First-principles data

With PBEsol, we obtain for a (110)-oriented VPd surface (#123) (9.4 Å slab) a vacuum work function of 4.49 eV. With PBEsol, we obtain for a (10-10)-oriented Pd2AuTe6 surface (#162) (12.3 Å slab) a vacuum work function of 4.88 eV. Calculations on a (110)-oriented CaPtAl4 surface (#63) (8.1 Å slab) with vdW-DF-cx (remark: doubtful: the cells may differ in a second way, such as a distortion that only some of them made, so their differences needn't come from the stated change) yield a vacuum work function of 3.82 eV. With vdW-DF-cx, we obtain for a (101)-oriented CuGa2Te4 surface (#121) (10.3 Å slab) a vacuum work function of 5.03 eV.